DFT results

According to r2SCAN meta-GGA, hexagonal CaPtBi2 (#187) (remark: doubtful: the cell and its end members may not have kept one structure) has a CaBi–PtBi mixing energy (P63/mmc endmembers as reference) of 207.0 meV atom⁻¹.